With r2SCAN, we obtain for C15 NpIr₂ a magnetic moment of 1.2 μB per atom. With AMSET without the carriers' screening of phonons (r2SCAN's bands fitted to HSE06's, with spin-orbit coupling), we obtain for tetragonal Ga₂TeSe₂ (space group I4₁md, #109) a share of polar phonons in the pure crystal's scattering of holes at 300 K of 98 %, a ratio of the best axis's peak power factor with holes at 300 K by AMSET to the worst axis's at that doping of 2.0, a peak power factor with holes at 300 K by AMSET along the best axis of 3.3 μW/(cm K²), a conductivity with 10¹⁹ holes per cm³ at 300 K by AMSET of 45 S/cm and a mobility with 10¹⁹ holes per cm³ at 300 K by AMSET of 28 cm²/(V s). With AMSET without the carriers' screening of phonons (r2SCAN's bands fitted to HSE06's, with spin-orbit coupling), we obtain for AsSe2 (space group P21) a Seebeck coefficient with 10¹⁹ electrons per cm³ at 600 K by AMSET of -366 μV/K, a rate at which polar phonons scatter electrons in the pure crystal at 600 K of 110.3 per ps and a share of polar phonons in the pure crystal's scattering of electrons at 600 K of 90 %. Calculations on an orthorhombic CuTaS₃(101) slab (space group Pnma, #62) with r2SCAN yield a surface energy of 0.3 J/m². With r2SCAN+rVV10, we obtain for trigonal SrNiTeO₆ (space group P312, #149) a shear modulus of 56 GPa and a Young's modulus of 144 GPa. With r2SCAN, we obtain for rhombohedral Hf₂Ta₂C₃ (space group R-3m, #166) a bulk modulus of 256 GPa. Calculations on K3SbO4 (space group P2/c) with HSE06 yield a calculated least direct gap of 3.97 eV. With DD-RSH-CAM, we obtain for rhombohedral Sc₂O₃ (space group R-3c, #167) a calculated band gap of 7.5 eV. Experiment gives Sc2O3 (Ia-3) a band gap of 6.0 eV (approximate). With Boltzmann equation in r2SCAN+rVV10, we obtain for rhombohedral Bi₂Te₃ (space group R-3m, #166) (temperature: 300, grain: 50) a mean lattice thermal conductivity at 300 K by the Boltzmann equation in r2SCAN of 1.72 W/(m K), a lattice thermal conductivity in its worst direction at 300 K by the Boltzmann equation in r2SCAN of 0.75 W/(m K), a ratio of the best direction's lattice thermal conductivity to the worst's at 300 K by the Boltzmann equation in r2SCAN of 2.93, a mean width of the phonons, as a share of their frequency, at 300 K by the Boltzmann equation in r2SCAN of 2.10 %, a share of the lattice thermal conductivity that is tunnelling between modes at 300 K by the Boltzmann equation in r2SCAN of 4.99 % and a mean lattice thermal conductivity in r2SCAN at 300 K in grains of 50 nm of 1.1 W/(m K). Experiment gives Bi2Te3 (R-3m) a thermal conductivity of 0.016 W/(cm K). With HSE06, we obtain for orthorhombic BaAgScTe₃ (space group Cmcm, #63) a calculated band gap of 1.1 eV. Calculations on tetragonal ScNi₂Si₂ (space group I4/mmm, #139) with r2SCAN yield a plasma energy in r2SCAN of 5.12 eV, a resistivity at 300 K of a square wire 8 nm wide in r2SCAN of 17.8 μΩ cm, a phonon-limited resistivity at 77 K by Ziman's formula in r2SCAN of 1.99 μΩ cm, a Drude lifetime of the electrons at 300 K in r2SCAN of 11.6 fs, a rise of the phonon-limited resistivity with temperature at 300 K in r2SCAN of 0.387 % per K and a ratio of the highest to the lowest resistivity by direction in r2SCAN of 1.88. With r2SCAN, we obtain for Na2BeSiO4 (space group P21/c) a formation energy of -2.7 eV per atom. Calculations on quaternary Heusler TiFeCoAl (temperature: 300) with PBEsol (remark: without scattering by electrons) yield a lattice thermal conductivity in its best direction at 300 K by the Boltzmann equation in PBEsol of 55.30 W/(m K), a mean lattice thermal conductivity with one isotope of each element at 300 K by the Boltzmann equation in PBEsol of 61.60 W/(m K), a lattice thermal conductivity along a at 300 K by the Boltzmann equation in PBEsol of 55.30 W/(m K), a lattice thermal conductivity along b at 300 K by the Boltzmann equation in PBEsol of 55.30 W/(m K) and a lattice thermal conductivity along c at 300 K by the Boltzmann equation in PBEsol of 55.30 W/(m K). Calculations on rhombohedral ScIn₂S₄ (space group R-3m, #166) with r2SCAN+rVV10 yield a bulk modulus of 36 GPa. Calculations on double perovskite Ba₂ZnWO₆ with r2SCAN0 yield a magnetic moment of 0.0 μB per atom. With r2SCAN+rVV10, we obtain for orthorhombic Y₂GeAs (space group Cmcm, #63) a width of the hyperbolic range of photon energy of 0.00 eV, a chroma C* of 6, a lightness L* of 68, a redness a* of -5, a yellowness b* of -4 and a least plasma energy over polarisations of 2.26 eV. With r2SCAN+U, with HSE06's ε∞, we obtain for Li4V7O12 (space group C2/m) a static dielectric constant of 14. With r2SCAN, we obtain for tetragonal Sc₃Rh₄Cu (space group P4/mmm, #123) a shear modulus of 60 GPa and a Young's modulus of 161 GPa. Calculations on Rb2Bi2O5 (space group P4/mmm) with r2SCAN+rVV10 yield a plasma frequency along b of 5.12 eV, a plasma frequency along c of 0.71 eV and a highest plasma frequency of any direction of 5.12 eV. Calculations on rhombohedral Ti₅Ge₂C₃ (space group R-3m, #166) (spin-orbit: if heavy) with phonons alone in r2SCAN, at 300 K yield a phonon-limited resistivity at 300 K of 17.70 μΩ cm and a mean free path of electrons at 300 K of 10.5 nm. Calculations on a tetragonal W₃B₂(201) slab (space group P4/mbm, #127) with r2SCAN yield a surface energy of 2.8 J/m². With r2SCAN, we obtain for a hexagonal ScCo₆Ge₆(11-20) slab (space group P6/mmm, #191) a work function of 4.2 eV. With r2SCAN+rVV10, we obtain for tetragonal K₂CdGeTe₄ (space group I-42m, #121) a density of 4.91 g/cm³, an energy above competing phases of -29 meV/atom and a cohesive energy of 2.88 eV/atom. With Boltzmann equation in r2SCAN, we obtain for Bi2In4S9 (space group P-3c1) a share of the lattice thermal conductivity that is tunnelling between modes at 300 K by the Boltzmann equation in r2SCAN of 23.05 %, a ratio of the best direction's lattice thermal conductivity to the worst's at 300 K by the Boltzmann equation in r2SCAN of 1.37, a lattice thermal conductivity in its worst direction at 300 K by the Boltzmann equation in r2SCAN of 1.47 W/(m K), a mean width of the phonons, as a share of their frequency, at 300 K by the Boltzmann equation in r2SCAN of 4.29 % and a mean lattice thermal conductivity at 300 K by the Boltzmann equation in r2SCAN of 1.65 W/(m K). With r2SCAN+rVV10, we obtain for Sr2As (space group I4/mmm) a formation energy of -1.1 eV per atom. Calculations on trigonal Mg₂In₂Se₅ (space group P-3m1, #164) with a photodiode's simulation (drift-diffusion, with HSE06's gap and AMSET on r2SCAN's bands) yield a photodiode bandwidth of 4.18 GHz, a bandwidth-efficiency product of 4.03 GHz, a saturation current density of 377.7 A/cm² and a quantum efficiency at 670 nm of 96 %. With r2SCAN, with independent particles, we obtain for tetragonal Fe₅Ir₃ (space group P4/mmm, #123) a film's extinction coefficient k at 193 nm of 1.94, a film's refractive index n at 193 nm of 1.20 and a thickness for an optical density of 3 at 193 nm of 57 nm. With r2SCAN+rVV10, we obtain for Ti3GeO8 (space group Immm) a magnetic moment of 0.0 μB per atom. With r2SCAN+rVV10, we obtain for a tetragonal Y₂O₂Se(001) slab (space group I4/mmm, #139) a surface energy of 1.1 J/m². Calculations on huntite-type ErFe₃(BO₃)₄ (space group R32, #155) with r2SCAN+U yield a density of 4.77 g/cm³ and an energy above competing phases of 23 meV/atom. With PBEsol, with independent particles, we obtain for ZrTaN (space group P4/nmm) (gap: HSE06) a thickness for an optical density of 3 at 193 nm of 46 nm, a film's refractive index n at 193 nm of 2.16 and a film's extinction coefficient k at 193 nm of 2.29. Calculations on CdMnGa4S8 (space group P-4) with r2SCAN+rVV10 yield a free path beyond which half of the heat is carried at 300 K by the Boltzmann equation in r2SCAN of 142.7 nm and a share of the heat-carrying phonons' scattering that is by four-phonon collisions at 300 K by the Boltzmann equation in r2SCAN of 10.0 %.